{"compound": "Cu₃Pt", "space_group": "Pmm2, #25", "method": "DFT (LDA)", "reflectivity at 589 nm [%]": 63.77, "refractive index at a wavelength of 589 nm": 2.360, "Im(ñ) at 589 nm": 3.842, "refractive index at a wavelength of 193 nm": 1.232, "Im(ñ) at 193 nm": 1.681}
{"compound": "Hg₃BeSeTe₃", "space_group": "Amm2, #38", "system": "pressurized to 1 GPa", "method": "DFT-PBEsol", "reflectivity at 589 nm [%]": 38.01, "refractive index at a wavelength of 589 nm": 3.483, "Im(ñ) at 589 nm": 1.542, "refractive index at a wavelength of 193 nm": 1.480, "Im(ñ) at 193 nm": 2.201}
{"compound": "Al₅Ni₄Ti", "space_group": "P4/mmm, #123", "system": "(001) in-plane biaxial strain of +2%", "method": "DFT-r2SCAN", "reflectivity at 589 nm [%]": 50.08, "refractive index at a wavelength of 589 nm": 2.402, "Im(ñ) at 589 nm": 2.770, "refractive index at a wavelength of 193 nm": 1.714, "Im(ñ) at 193 nm": 2.337}
{"compound": "InCuAg₂", "space_group": "P4/mmm, #123", "method": "DFT-r2SCAN", "reflectivity at 589 nm [%]": 80.11, "refractive index at a wavelength of 589 nm": 1.014, "Im(ñ) at 589 nm": 4.043, "refractive index at a wavelength of 193 nm": 0.992, "Im(ñ) at 193 nm": 1.481}
{"compound": "PbHgS", "space_group": "P3m1, #156", "system": "using the HgGeS cell parameters", "method": "rev-vdW-DF2", "reflectivity at 589 nm [%]": 41.20, "refractive index at a wavelength of 589 nm": 4.029, "Im(ñ) at 589 nm": 1.456, "refractive index at a wavelength of 193 nm": 1.494, "Im(ñ) at 193 nm": 2.132}
{"compound": "Ni₂VSi", "space_group": "P2₁/m, #11", "system": "pressurized to 10 GPa", "method": "DFT-PBEsol", "reflectivity at 589 nm [%]": 58.84, "refractive index at a wavelength of 589 nm": 3.665, "Im(ñ) at 589 nm": 3.723, "refractive index at a wavelength of 193 nm": 1.796, "Im(ñ) at 193 nm": 1.988}
{"compound": "anatase (TiO₂)", "system": "-1.5% [100] uniaxial strain", "method": "DFT-HSE06", "remark": "doubtful: two programs disagree under PBEsol", "reflectivity at 589 nm [%]": 14.94, "Im(ñ) at 193 nm": 1.145}
{"compound": "LaIn2BiSe4", "space_group": "P2/m", "system": "-2.4% biaxial strain in the (010) plane", "method": "DFT-PBEsol", "reflectivity at 589 nm [%]": 47.38, "refractive index at a wavelength of 589 nm": 3.702, "Im(ñ) at 589 nm": 2.456, "refractive index at a wavelength of 193 nm": 0.968, "Im(ñ) at 193 nm": 1.969}
{"compound": "D022 Al₃V", "space_group": "I4/mmm, #139", "system": "applied [100]–[001] shear of +1.2%", "method": "WC", "reflectivity at 589 nm [%]": 55.10, "refractive index at a wavelength of 589 nm": 5.194, "Im(ñ) at 589 nm": 2.812, "refractive index at a wavelength of 193 nm": 0.857, "Im(ñ) at 193 nm": 3.138}
{"compound": "InCu₂AgPd₂", "space_group": "P6̄m2, #187", "system": "using the Ni₂AgCu₂In cell parameters", "method": "DFT-PBEsol", "reflectivity at 589 nm [%]": 70.05, "refractive index at a wavelength of 589 nm": 1.569, "Im(ñ) at 589 nm": 3.789, "refractive index at a wavelength of 193 nm": 1.463, "Im(ñ) at 193 nm": 1.583}
{"compound": "SrCaFePbO6", "space_group": "F-43m", "method": "LAK", "reflectivity at 589 nm [%]": 11.84, "refractive index at a wavelength of 589 nm": 1.862, "Im(ñ) at 589 nm": 0.507, "refractive index at a wavelength of 193 nm": 2.005, "Im(ñ) at 193 nm": 0.649}
{"compound": "Cs2PdZnBr6", "space_group": "I4/mmm", "method": "DFT-r2SCAN", "reflectivity at 589 nm [%]": 15.37, "refractive index at a wavelength of 589 nm": 2.283, "Im(ñ) at 589 nm": 0.109, "refractive index at a wavelength of 193 nm": 2.178, "Im(ñ) at 193 nm": 0.481}
{"compound": "Hg₂CdS₃", "space_group": "Cc, #9", "method": "DFT-PBEsol", "reflectivity at 589 nm [%]": 27.54, "refractive index at a wavelength of 589 nm": 3.048, "Im(ñ) at 589 nm": 0.664, "refractive index at a wavelength of 193 nm": 2.006, "Im(ñ) at 193 nm": 1.405}
{"compound": "AlTl₂F₆", "space_group": "C2/m, #12", "method": "DFT-PBEsol", "reflectivity at 589 nm [%]": 4.363, "refractive index at a wavelength of 589 nm": 1.455, "Im(ñ) at 589 nm": 0.241, "refractive index at a wavelength of 193 nm": 1.750, "Im(ñ) at 193 nm": 0.642, "lowest q = 0 optical phonon frequency ν_opt (minus sign if imaginary) [1/cm]": 26.09}
{"compound": "RhZrHf₄", "space_group": "P4/mmm, #123", "system": "+0.5% [001] uniaxial strain", "method": "DFT-r2SCAN", "reflectivity at 589 nm [%]": 49.80, "refractive index at a wavelength of 589 nm": 3.057, "Im(ñ) at 589 nm": 2.810, "refractive index at a wavelength of 193 nm": 1.482, "Im(ñ) at 193 nm": 2.173}
{"compound": "AlIn₂F₆", "space_group": "C2/m, #12", "method": "mBEEF", "remark": "doubtful: the result may have an error that comes from the set-up or the analysis", "reflectivity at 589 nm [%]": 4.982, "refractive index at a wavelength of 589 nm": 0.646, "Im(ñ) at 589 nm": 0.100}